cubic Y2O3 [Ia-3], N on O's site next to a vacancy of Y, charge 0, spin 1, on the Y site with 6 O at a mean 2.28 Å, about C1 symmetry, nucleus: Y with 5 O at 2.18 to 2.31 Å and 1 N at 2.75 Å, 2.75 Å from the atom with the most spin
functional: HSE
remark: the isotropic part lacks core polarization
smallest-magnitude principal component of A(⁸⁹Y): -3.85 MHz
⁸⁹Y hyperfine A-tensor eigenvalue of second-largest magnitude: -3.88 MHz
⁸⁹Y HFC principal value (largest in magnitude): -7.00 MHz

In-Ga-Zn oxide (amorphous, 3:2:1 metal atomic ratio), O atom (bonded to 2 In and 2 Ga; 2.57 Å from the defect) at an O vacancy holding one H (charge -1; as H on metal; the missing O was bonded to 1 In, 2 Ga and 1 Zn; nearest metals Ga at 1.8 Å, Ga at 2.2 Å, In at 2.5 Å, Ga at 3.0 Å and Zn at 3.2 Å)
functional: HSE06 on r2SCAN geometries
remark: such values missed their lab check; a learned potential made the glass; it may ionize in a larger cell; metals trap two of the electrons, and in HSE06 such forms are almost never as stable as charge +1; includes a lasting rearrangement of the glass
oxygen-17 quadrupolar coupling C_Q: 3.55 MHz